Calculated properties

Compound  Symmetry  System  Theory  Remark  Theoretical E$_g$ (direct) [eV]
TlSe-type thallium indium ditelluride  I4/mcm, no. 140  -  rev-vdW-DF2  doubtful: the gap is so narrow that the bands may be crossed or inverted  0.328
CdHgSTe  P3m1  +0.5% uniaxial strain along [0001]  PBE0  -  0.520
MgCdSiGeO$_6$  R3, no. 146  ε$_{biax}$ = +0.75% in the (0001) plane  HSE06@PBE  -  4.391
Sc4AlInN6  C2/m  -  PBEsol  -  1.591
Pb6HgZnSe8  P2/m  -  PBE  -  0.768
Y3LuO6  R3  +1.2% biaxial strain in the (0001) plane  PBE  -  4.382
nickel dioxide  Fd$\bar{3}$m, no. 227  -  r2SCAN0  -  3.701
CdGeO2  P4mm  -  AM05  -  1.214